First-principles data

Task: estimate the DFT-PBEsol result for a neutral indium interstitial in Au₃In₄La (P4/mmm) (32 atoms/cell).
Answer: electronic density of states near the Fermi level (within about 0.4 eV) 0.359 states/eV per atom

Q: What does TPSS give for CrMn₂Si (P4/mmm)?
A: The electronic density of states near the Fermi level (within about 0.4 eV) is 0.730 states/eV per atom.

Q: What does vdW-DF3-opt1 give for neutral interstitial boron in Hf₆In₂Pt (P-62m) (27 atoms/cell)?
A: The electronic density of states near the Fermi level (within about 0.4 eV) is 0.862 states/eV per atom.

Task: estimate the BLYP result for Mo₃Pt₄W (Fmm2).
Answer: electronic density of states near the Fermi level (within about 0.4 eV) 0.681 states/eV per atom

Q: What does HSE12s give for Au₆CdMg₉ (P1) (intermediate defect pair) (remark: doubtful)?
A: The electronic density of states near the Fermi level (within about 0.4 eV) is 0.286 states/eV per atom.

Task: estimate the hybrid DFT (HSE06) result for rhenium substituting for manganese in MnSb₂Sc₃Zr₃ (P-62m) (25% Re-doped).
Answer: electronic density of states near the Fermi level (within about 0.4 eV) 0.587 states/eV per atom, spin polarisation near the Fermi level 39.54 %, total spin moment ms of the cell 9.332 μB and maximum spin magnetic moment on a single atom 3.966 μB

Task: estimate the DFT-PBEsol result for SrMg5In2 (Immm).
Answer: electronic density of states near the Fermi level (within about 0.4 eV) 0.392 states/eV per atom

Q: What does DFT (r2SCAN) give for CdNi₄Yb (F-43m)?
A: The electronic density of states near the Fermi level (within about 0.4 eV) is 2.030 states/eV per atom and the maximum spin magnetic moment on a single atom is 0.359 μB.

Task: estimate the DFT (r2SCAN) result for AsBaRu (P4/nmm).
Answer: electronic density of states near the Fermi level (within about 0.4 eV) 0.609 states/eV per atom, shear modulus (VRH average) 18.41 GPa, Hill Young's modulus EH 46.39 GPa, C11 108.3 GPa, C12 23.36 GPa and C13 11.91 GPa

Task: estimate the DFT-PBEsol result for Au₂MgY (Fm-3m).
Answer: electronic density of states near the Fermi level (within about 0.4 eV) 0.524 states/eV per atom

Task: estimate the DFT (LDA) result for Al₅GeRu₄ (Cmmm).
Answer: electronic density of states near the Fermi level (within about 0.4 eV) 0.227 states/eV per atom

Task: estimate the r2SCAN+SOC result for orthorhombic Cu₂GeSe₃.
Answer: electronic density of states near the Fermi level (within about 0.4 eV) 0.172 states/eV per atom

Q: What does DFT-PBEsol give for AlFe₂GaNi₁₂ (I4/mmm)?
A: The electronic density of states near the Fermi level (within about 0.4 eV) is 0.830 states/eV per atom, the spin polarisation near the Fermi level is -30.97 %, the maximum spin magnetic moment on a single atom is 2.777 μB, the magnetocrystalline anisotropy energy (MAE, easy axis positive) is 0.006 meV atom⁻¹, the Ku is 0.082 MJ/m³ and the orbital moment of the most magnetic element is 0.048 μB.

Q: What does DFT (LDA) give for a neutral vacancy on the yttrium sublattice (5-fold site) in CS₃Te₃Y₈ (R-3m) (30 atoms/cell)?
A: The electronic density of states near the Fermi level (within about 0.4 eV) is 0.480 states/eV per atom.

Q: What does DFT (LDA) give for Ga substituting for Sn in TaSn2S4Se2 (P-3m1) (1 in 8)?
A: The electronic density of states near the Fermi level (within about 0.4 eV) is 0.347 states/eV per atom.

Q: What does DFT-PBEsol give for CaCo₂GeSi (I4mm)?
A: The electronic density of states near the Fermi level (within about 0.4 eV) is 0.521 states/eV per atom.

Q: What does r2SCAN+D3(BJ) give for Rb2NbVO2I8 (P-1)?
A: The electronic density of states near the Fermi level (within about 0.4 eV) is 0.382 states/eV per atom, the spin polarisation near the Fermi level is 16.83 %, the maximum spin magnetic moment on a single atom is 1.155 μB and the E_mix (ref. RbVOI₄ and RbNbOI₄, both C2/m) is 12.83 meV atom⁻¹.

Task: estimate the hybrid DFT (HSE06) result for CoPt₂Si₃ (P2₁/m).
Answer: electronic density of states near the Fermi level (within about 0.4 eV) 0.174 states/eV per atom

Task: estimate the WC result for a neutral vacancy on the tantalum sublattice in B₆NbTa₂ (P-31m) (27 atoms/cell).
Answer: electronic density of states near the Fermi level (within about 0.4 eV) 0.237 states/eV per atom

Task: estimate the DFT-PBEsol result for Co₇LiMn₄Si₄ (Amm2) (intermediate defect pair).
Answer: electronic density of states near the Fermi level (within about 0.4 eV) 0.375 states/eV per atom, spin polarisation near the Fermi level 74.17 %, total spin moment ms of the cell 36 μB, maximum spin magnetic moment on a single atom 2.963 μB and pair binding energy (negative = bound) -0.047 eV

Q: What does rVV10 give for SSe₃TaW (P-6m2)?
A: The electronic density of states near the Fermi level (within about 0.4 eV) is 0.427 states/eV per atom.

Q: What does v2-sregTM give for AgO₂Tl (R-3m)?
A: The electronic density of states near the Fermi level (within about 0.4 eV) is 0.264 states/eV per atom.

Task: estimate the r2SCAN+rVV10 result for a neutral vacancy on the oxygen sublattice (site 1 of 3) in Ba₅LiNb₄O₁₅ (R-3m) (25 atoms/cell).
Answer: electronic density of states near the Fermi level (within about 0.4 eV) 0.281 states/eV per atom

Task: estimate the optPBE-vdW result for cadmium substituting for gold in AuBiCa (Cmc2₁) (site fraction 1/8).
Answer: electronic density of states near the Fermi level (within about 0.4 eV) 0.335 states/eV per atom

Q: What does DFT-PBEsol give for Pb substituting for V in V3Ni (Pm-3n) (1 in 24)?
A: The electronic density of states near the Fermi level (within about 0.4 eV) is 1.238 states/eV per atom.

Task: estimate the hybrid DFT (HSE06) result for Y2Ir3Ga (P63/mmc).
Answer: electronic density of states near the Fermi level (within about 0.4 eV) 0.422 states/eV per atom

Q: What does rVV10 give for Mo₃Se₇TeV (Cm)?
A: The electronic density of states near the Fermi level (within about 0.4 eV) is 0.475 states/eV per atom.

Task: estimate the hybrid DFT (HSE06) result for neutral nitrogen on the carbon site in CN₂NbZr₂ (I4/mmm) (30 atoms/cell).
Answer: electronic density of states near the Fermi level (within about 0.4 eV) 0.266 states/eV per atom

Task: estimate the hybrid DFT (HSE06) result for a neutral Sr vacancy in SrPd2Ga3 (P6/mmm) (36-atom cell).
Answer: electronic density of states near the Fermi level (within about 0.4 eV) 0.401 states/eV per atom

Q: What does BEEF-vdW give for neutral platinum on the calcium site in CaPt₂Y (P4/mmm) (32 atoms/cell)?
A: The electronic density of states near the Fermi level (within about 0.4 eV) is 0.391 states/eV per atom.

Task: estimate the r2SCAN+D3(BJ) result for copper substituting for zinc in Al₂Au₄LaZn (R-3m) (site fraction 1/4).
Answer: electronic density of states near the Fermi level (within about 0.4 eV) 0.367 states/eV per atom

Q: What does hybrid DFT (HSE06) give for arsenic substituting for aluminum (next to 6 Al and 8 Ru) in Al₃Ru₂ (I4/mmm) (3.7% As-doped)?
A: The electronic density of states near the Fermi level (within about 0.4 eV) is 0.186 states/eV per atom.